DFT results

We ran HSE06 on rhombohedral ordered Zn0.5Mg0.5Se0.25Te0.75 in R3m and found that its volume is 29.5 Å³ per atom.